the hexagonal CaAl5(0001) surface in P6/mmm, hexagonal was studied in r2SCAN+rVV10, where its surface energy equals 1.00 J/m².